Calculated properties

We ran r²SCAN on PdZr2Ge2 (P4/mbm) and found that its plasma frequency ω_p is 2.51 eV, its √⟨v_F²⟩ is 2.63 ×10⁵ m/s, its product of resistivity and mean free path is 25.2 ×10⁻¹⁶ Ω m², its lowest Drude plasma frequency is 2.39 eV, its ω_p,max is 2.56 eV and its product of resistivity and electron mean free path along the most favourable axis is 24.9 ×10⁻¹⁶ Ω m².